Computed values

* Ta3B2 (P4/mbm), Na substituting for Ta (12-fold site), 1 in 18: BEEF-vdW density of states within about 0.4 eV of the Fermi level 0.326 states/eV per atom
* RuCo₄Ni₂ (I4mm): OFR2 net magnetic moment 1.05 μB per atom
* Hf2Zr3N4 (P-3m1): MACE-MPA-0 (machine-learned potential) formation energy -1.61 eV per atom
* NbMnFeAl (F4̄3m): r²SCAN density of states within about 0.4 eV of the Fermi level 0.546 states/eV per atom, spin polarisation near the Fermi level -17.98 %, largest spin moment on one atom 3.488 μB